Calculated properties

## IGZO (P2/m), H–vacancy complex (H_i–V_Zn), Ga and Zn ordered in rows, charge 0, spin 1/2, about C1 symmetry, nucleus: O with 2 Ga at 1.86 to 2.11 Å and 2 Zn at 2.03 Å, 2.69 Å from the atom with the most spin
hybrid DFT (HSE06) results
remark: this charge is never the stable one
isotropic ¹⁷O hyperfine coupling a: -3.21 MHz
axial ¹⁷O hyperfine coupling b (A∥ = a + 2b): -6.76 MHz
quadrupole coupling eQVzz/h of ¹⁷O: -2.72 MHz
field-gradient asymmetry η: 0.27
net spin on the atom (in its Voronoi cell): 0.035 electrons
net s spin on the atom (in its PAW sphere): 0.001 electrons

## α-cristobalite SiO2(101) with single silanols (one OH per surface Si) at 4.9 per nm², reaction O-HfCl3* + H2Se → O-HfCl2(SeH)* + HCl (co-reactant's ligand exchange; following O-H* + HfCl4 → O-HfCl3* + HCl; the grafted Hf is bonded to one O and one OH of the surface), 1.63 nm² simulation cell
transition-state theory on ωB97M-V//r2SCAN+rVV10 results
remark: r2SCAN+rVV10 missed its lab check on barriers; a lower path may exist; the products lie above the transition state
log10 of the rate constant of crossing the barrier in s⁻¹ (from the adsorbed state, 300 °C): 3.0
log10 of the rate constant of crossing the barrier in s⁻¹ (from the adsorbed state, 400 °C): 4.3

## CH3C(CH)CH2(a) → CH2C(CH)CH2(a) + H(a) on the Ru(10-15) facet
r2SCAN+rVV10//rev-vdW-DF2 results
remark: not checked against measurements
reaction energy (each species adsorbed separately): -0.75 eV

## clean Mo(110) surface, surface Mo atom (bonded to 10 Mo, and to N of the adsorbate; level with the adsorbate-free surface's top heavy atom; one of 2 alike) beside reacted NF3 (split into N (on Mo) and 3 × F (on Mo)), coverage 0.89 × 10¹⁴ cm⁻²
RPBE ΔSCF on r2SCAN+rVV10 geometries results
remark: its lab check passed, but had no case like this; other products may be lower
core-level Mo 3d5/2 binding energy (from the Fermi level, calibrated to one measured line): 227.89 eV
core-level Mo 3d5/2 binding-energy shift (relative to the substrate's own line): 0.00 eV

## pristine (-111) facet of monoclinic-phase HfO2, ordered monolayer of the phosphonic acid C18H39O3P (R-PO(OH)2 → RPO3H* + H*, R = octadecyl, H* on a surface anion), surface density 4.58 molecules per nm², 2 in each cell
optB88-vdW on rev-vdW-DF2 geometries results
remark: this kind of calculation missed its lab check; such changes were mostly too negative; a proton has passed between the heads, so the equation gives their average form
change in work function on coating (the step in the vacuum level, with no band bending): -1.29 eV

## a-Al2O3 with a surface OH coverage of 7.2 per nm², Mo(CO)6 adsorbed on a full inhibitor layer of ethanol (bound by EtOH + OH* → C2H5O* + H2O; 5.4 per nm²), A = 1.11 nm², P = 10 Pa
transition-state theory on r2SCAN+rVV10 results
remark: not checked against measurements; one patch of a glass that a learned potential made; the slab has a lower form; with estimated vibrations
log10 of the equilibrium fractional coverage by the intact molecule, ignoring reactions (250 °C): -7.7

## free-standing (111) slab of polar orthorhombic (Pca21) Hf0.5Zr0.5O2 with 8 cation layers, Ps along c, interleaved Hf and Zr atomic layers, nothing adsorbed
r2SCAN+rVV10 results
remark: not checked against measurements; includes the effect of the field from its faces' net charge
excess energy per surface area (mean of both faces, relative to the crystal): 1.756 J/m²
energy relative to the bulk monoclinic (P21/c) phase: 349.7 meV per cation

## diamond cubic Si (Fd-3m), Au on Si's site next to interstitial H, charge 0, spin 1, about Cs symmetry, nucleus: Si with 3 Si at 2.33 to 2.35 Å and 1 Au at 2.48 Å, 2.48 Å from the atom with the most spin, mean of 2 alike
DD-PBE0 on HSE06 geometries results
remark: the ground state is unsure; the isotropic part lacks core polarization
isotropic ²⁹Si hyperfine coupling a: -52.2 MHz
axial ²⁹Si hyperfine coupling b (A∥ = a + 2b): -15.3 MHz

## gaseous Ru(cod)(CO)2⁻, doublet, anion of: dicarbonyl(1,5-cyclooctadiene)ruthenium
ωB97X-D3(BJ) results
zero-point energy: 5.402 eV

## beta-silicon nitride, O–O complex (O_i–O_i), charge 0, C1 symmetry, local vibrational mode: the highest of 2 found about its light atoms, mainly a stretch of N-N
RPBE at r2SCAN's lattice results
remark: further local modes may be missing
harmonic wavenumber: 1539 cm-1